[PBEsol] Na2HI in P4/mmm (remark: doubtful: the cell and its end members may not have kept one structure): energy of mixing from NaI and NaH in the Fm-3m structure = 194.6 meV/atom
[MS2] Na4HI3 in Pm-3m (remark: doubtful: the cell and its end members may not have kept one structure): energy of mixing from NaI and NaH in the Fm-3m structure = 118.4 meV/atom